Calculated properties

Task: estimate the DFT (PBEsol) result for Zr-doped rutile TiO2 (5 Zr replacing Ti in 8 formula units) (one quasi-random cell, stress-free, space group Imm2, the ideal rutile cell's axes a ≤ b, single domain at 0 K and fixed strain) (remark: the same calculation in r2SCAN+rVV10 missed its lab check; the cell is polar, so this may be a frozen ferroelectric's response; undoped rutile TiO2 comes out much too soft).
Answer: mean static dielectric constant ε0 51.5, static dielectric constant along a 47.3, total (electronic + ionic) dielectric constant along b 47.3 and static relative permittivity along the c axis 59.7

Task: estimate the DFT (PBEsol) result for rs-MgO (pseudomorphic (001) layer, in-plane strain εxx = εyy = +1%, I4/mmm, pseudocubic axes b ≥ a, one domain, constant-strain conditions at 0 K) (remark: not checked against measurements; r2SCAN+rVV10 misses the rise in permittivity seen in real (Be,Mg)O films).
Answer: mean static dielectric constant ε0 10.7, out-of-plane ε(0) 9.23, static dielectric constant along a 11.4, total (electronic + ionic) dielectric constant along b 11.4 and static relative permittivity along the c axis 9.23

Q: What does DFT (r2SCAN) give for Ca-doped monoclinic ZrO2 (P21/c) with Ca on 3.12% of cation sites and charge-compensating vacancies on 1.56% of O sites (coherent with the (111) plane of the polar phase at +3% biaxial strain, in its own most stable orientation, one SQS supercell (Zr31CaO63)) (remark: not checked against measurements)?
A: The εr^S (static, mean) is 21.6, the static relative permittivity perpendicular to the film plane, strain held fixed, long axis inclined about 55° and twofold axis about 55° to the normal, the normal within the obtuse monoclinic angle is 22.0, the ε∞ (mean) is 4.90, the minimum principal value of the static relative permittivity tensor at fixed strain is 17.7, the second-largest principal static permittivity at constant strain is 22.8 and the highest principal static k value at fixed strain is 24.4.

Q: What does r²SCAN+rVV10 give for monoclinic (P21/c) ZrO2 with Ge on 12.5% of the cation sites, with the dopants filling adjacent cation planes in turn, normal to the polar phase's b axis (stress-free, Zr28Ge4O64 cell) (remark: the monoclinic phase is strongly distorted)?
A: The εr^S (static, mean) is 19.2, the minimum principal value of the static relative permittivity tensor at fixed strain is 16.5, the second-largest principal static permittivity at constant strain is 19.7 and the highest principal static k value at fixed strain is 21.3.

Q: What does DFT (r2SCAN) give for ZrO2 (polar orthorhombic Pca2₁) doped with Ga on 6.25% of the cation sublattice and charge-balanced by vacancies on 1.56% of O sites ((111)-oriented film at 0% biaxial strain, single Zr30Ga2O63 special quasirandom structure) (remark: not checked against measurements)?
A: The εr^S (static, mean) is 28.8, the static dielectric constant normal to the film at fixed strain is 30.5, the ε∞ (mean) is 4.96, the low-frequency dielectric constant along [100], the long axis, at constant strain is 21.5, the strain-clamped static dielectric constant εbb is 28.9 and the εcc(0) at fixed strain, c being the polar axis is 36.2.

Task: estimate the DFT-LDA result for monoclinic P21/c ZrO2 with uncompensated V_O on 3.12% of the O sites (in-plane lattice fixed to that of the (111)-oriented polar phase under +2% biaxial strain, own lowest-energy orientation, Zr32O62 supercell) (remark: not checked against measurements).
Answer: εr^S (static, mean) 21.4, static relative permittivity perpendicular to the film plane, strain held fixed, long axis inclined about 55° and twofold axis about 55° to the normal, the normal within the obtuse monoclinic angle 21.8, ε∞ (mean) 6.26, minimum principal value of the static relative permittivity tensor at fixed strain 18.3, second-largest principal static permittivity at constant strain 22.7 and highest principal static k value at fixed strain 23.3

Task: estimate the DFT (PBEsol) result for HfO2 in space group Pca2₁ (No. 29) ((111) film, equibiaxial strain -2% (tensile positive)) (remark: not checked against measurements).
Answer: εr^S (static, mean) 21.1, static dielectric constant normal to the film at fixed strain 22.6, ε∞ (mean) 5.15, low-frequency dielectric constant along [100], the long axis, at constant strain 18.9, strain-clamped static dielectric constant εbb 23.1 and εcc(0) at fixed strain, c being the polar axis 21.4

Q: What does hybrid DFT (HSE06) give for ZrO2:Sn (Pca2₁, Sn on 6.25% of cation sites) (fully relaxed Zr30Sn2O64 supercell, one special quasi-random structure)?
A: The εr^S (static, mean) is 24.8, the low-frequency dielectric constant along [100], the long axis, at constant strain is 20.2, the strain-clamped static dielectric constant εbb is 26.5 and the εcc(0) at fixed strain, c being the polar axis is 27.7.

Q: What does DFT-LDA give for the layered Ruddlesden-Popper perovskite Sr2TiO4 (film orientation: (001), biaxial strain: -1%, SG: I4/mmm, axes: ideal RP cell, a ≤ b, T: 0 K, single domain, constant strain) (remark: the same calculation in r2SCAN+rVV10 missed its lab check)?
A: The mean static dielectric constant ε0 is 40.2, the out-of-plane ε(0) is 19.8, the static dielectric constant along a is 50.3, the total (electronic + ionic) dielectric constant along b is 50.3 and the static relative permittivity along the c axis is 19.8.

Q: What does DFT-LDA give for dual cation-doped m-ZrO2 (P21/c) with Y on 12.5% and Ge on 6.25% of cation sites and charge-compensating vacancies on 3.12% of O sites (fully relaxed Zr26Y4Ge2O62 supercell, one special quasi-random structure)?
A: The εr^S (static, mean) is 18.3, the minimum principal value of the static relative permittivity tensor at fixed strain is 16.2, the second-largest principal static permittivity at constant strain is 18.7 and the highest principal static k value at fixed strain is 20.1.

Task: estimate the DFT-LDA result for ZrO2 in the tetragonal P42/nmc phase with 3.12% scandium and 3.12% vanadium substitution on the cation sublattice (fully relaxed Zr30ScVO64 supercell, one special quasi-random structure) (remark: the same calculation in r2SCAN+rVV10 missed its lab check).
Answer: εr^S (static, mean) 35.9, minimum principal value of the static relative permittivity tensor at fixed strain 23.6, second-largest principal static permittivity at constant strain 41.5 and highest principal static k value at fixed strain 42.7

Task: estimate the DFT-LDA result for t-phase HfO2 (P42/nmc) with 12.5% Al (cation-site basis) and 3.12% compensating O vacancies (O-site basis) (fully relaxed Hf28Al4O62 supercell, one special quasi-random structure) (remark: the same calculation in r2SCAN+rVV10 missed its lab check; the tetragonal cell is distorted, and is tetragonal only on average).
Answer: εr^S (static, mean) 26.4, minimum principal value of the static relative permittivity tensor at fixed strain 18.9, second-largest principal static permittivity at constant strain 25.2 and highest principal static k value at fixed strain 35.1

Task: estimate the DFT (PBEsol) result for Al-doped monoclinic Hf0.5Zr0.5O2 (P21/c) with Al on 12.5% of cation sites and charge-compensating vacancies on 3.12% of O sites (fully relaxed Hf14Zr14Al4O62 supercell, one special quasi-random structure).
Answer: εr^S (static, mean) 19.0, minimum principal value of the static relative permittivity tensor at fixed strain 16.3, second-largest principal static permittivity at constant strain 20.0 and highest principal static k value at fixed strain 20.7

Task: estimate the DFT-LDA result for polar orthorhombic (Pca21) ZrO2 with Si on 3.12% of the cation sites and uncompensated vacancies on 3.12% of the O sites (stress-free, one quasi-random Zr31SiO62 cell) (remark: not checked against measurements).
Answer: εr^S (static, mean) 25.3, ε∞ (mean) 6.27, low-frequency dielectric constant along [100], the long axis, at constant strain 21.6, strain-clamped static dielectric constant εbb 26.7 and εcc(0) at fixed strain, c being the polar axis 27.5

Task: estimate the DFT-LDA result for tetragonal (P42/nmc) ZrO2 with Gd on 6.25% of the cation sites and compensating vacancies on 1.56% of the O sites (clamped to the polar phase's (001) plane at -3% biaxial strain, in its own lowest orientation, one quasi-random Zr30Gd2O63 cell) (remark: the same calculation in r2SCAN+rVV10 missed its lab check).
Answer: εr^S (static, mean) 30.9, static εr normal to the film (constant strain, C4 axis along the film normal) 23.0, minimum principal value of the static relative permittivity tensor at fixed strain 23.0, second-largest principal static permittivity at constant strain 34.4 and highest principal static k value at fixed strain 35.4

Q: What does DFT (r2SCAN) give for monoclinic (P21/c) ZrO2 with Ga on 12.5% of the cation sites and compensating vacancies on 3.12% of the O sites (clamped to the polar phase's (001) plane at +2% biaxial strain, in its own lowest orientation, one quasi-random Zr28Ga4O62 cell) (remark: not checked against measurements)?
A: The εr^S (static, mean) is 20.6, the εr,⊥ (static, clamped), long axis and twofold axis in the film's plane is 23.5, the ε∞ (mean) is 4.72, the minimum principal value of the static relative permittivity tensor at fixed strain is 16.9, the second-largest principal static permittivity at constant strain is 21.1 and the highest principal static k value at fixed strain is 23.9.

Q: What does r²SCAN+rVV10 give for polar orthorhombic Hf0.5Zr0.5O2 (No. 29) with 3.12% of the anions replaced by N and 1.56% of the O sites vacant to balance charge ((001)-oriented film at +2% biaxial strain, single Hf16Zr16O61N2 special quasirandom structure) (remark: not checked against measurements)?
A: The εr^S (static, mean) is 24.9, the static dielectric constant normal to the film at fixed strain is 25.8, the ε∞ (mean) is 4.96, the low-frequency dielectric constant along [100], the long axis, at constant strain is 21.5, the strain-clamped static dielectric constant εbb is 27.5 and the εcc(0) at fixed strain, c being the polar axis is 25.8.

Task: estimate the r²SCAN+rVV10 result for Al-doped monoclinic Hf0.5Zr0.5O2 (P21/c) with Al on 6.25% of cation sites and charge-compensating vacancies on 1.56% of O sites (coherent with the (111) plane of the polar phase at +1% biaxial strain, in its own most stable orientation, one SQS supercell (Hf15Zr15Al2O63)) (remark: not checked against measurements; the monoclinic phase is strongly distorted; linear only in small fields).
Answer: εr^S (static, mean) 35.8, εzz(0) at fixed strain, z along the film normal, long axis ≈55° and twofold axis ≈55° from z, z within its acute angle 25.4, minimum principal value of the static relative permittivity tensor at fixed strain 18.1, second-largest principal static permittivity at constant strain 27.3 and highest principal static k value at fixed strain 62.1

Q: What does r²SCAN+rVV10 give for tetragonal (P42/nmc) HfO2 doped with 50 at.% Zr (cation basis) (fully relaxed Hf16Zr16O64 supercell, one special quasi-random structure) (remark: this method missed its lab check; functionals disagree widely)?
A: The εr^S (static, mean) is 60.3, the minimum principal value of the static relative permittivity tensor at fixed strain is 17.6, the second-largest principal static permittivity at constant strain is 80.2 and the highest principal static k value at fixed strain is 83.0.

Task: estimate the DFT (PBEsol) result for rutile TiO2 with 2 Y for Ti and 1 O vacancy in 8 formula units (lowest arrangement found, (101) film clamped to the lattice of MoO2, space group P1, the ideal rutile cell's axes, single domain at 0 K and fixed strain) (remark: the same calculation in r2SCAN+rVV10 missed its lab check; undoped rutile TiO2 comes out much too soft).
Answer: mean static dielectric constant ε0 34.5, out-of-plane ε(0) 41.1, static dielectric constant along a 28.9, total (electronic + ionic) dielectric constant along b 30.1 and static relative permittivity along the c axis 44.5

Task: estimate the DFT-LDA result for monoclinic P21/c Hf0.75Zr0.25O2 with uncompensated V_O on 3.12% of the O sites (fully relaxed Hf24Zr8O62 supercell, one special quasi-random structure) (remark: not checked against measurements).
Answer: εr^S (static, mean) 18.3, ε∞ (mean) 5.57, minimum principal value of the static relative permittivity tensor at fixed strain 15.0, second-largest principal static permittivity at constant strain 18.8 and highest principal static k value at fixed strain 21.2

Q: What does DFT (PBEsol) give for ZrO2 (polar orthorhombic Pca2₁) doped with Co on 3.12% of the cation sublattice and charge-balanced by vacancies on 1.56% of O sites (fully relaxed Zr31CoO63 supercell, one special quasi-random structure)?
A: The εr^S (static, mean) is 26.3, the low-frequency dielectric constant along [100], the long axis, at constant strain is 22.5, the strain-clamped static dielectric constant εbb is 28.3 and the εcc(0) at fixed strain, c being the polar axis is 28.2.

Task: estimate the DFT (r2SCAN) result for Hf0.5Zr0.5O2:Ce (Pca2₁, Ce on 6.25% of cation sites) ((111)-oriented film at +1% biaxial strain, single Hf15Zr15Ce2O64 special quasirandom structure) (remark: not checked against measurements).
Answer: εr^S (static, mean) 26.1, static dielectric constant normal to the film at fixed strain 25.5, ε∞ (mean) 5.01, low-frequency dielectric constant along [100], the long axis, at constant strain 22.1, strain-clamped static dielectric constant εbb 28.4 and εcc(0) at fixed strain, c being the polar axis 27.8

Task: estimate the DFT-LDA result for a rutile cell of 8 TiO2 formula units with 2 Ti replaced with Sc and 1 O atom removed (fully strained single-domain (101) epilayer on SnO2, lowest-energy configuration sampled, SG P1, axes as in ideal rutile, at 0 K and constant strain) (remark: the same calculation in r2SCAN+rVV10 missed its lab check; undoped rutile TiO2 comes out much too soft).
Answer: mean static dielectric constant ε0 51.2, out-of-plane ε(0) 38.1, static dielectric constant along a 55.6, total (electronic + ionic) dielectric constant along b 55.9 and static relative permittivity along the c axis 42.0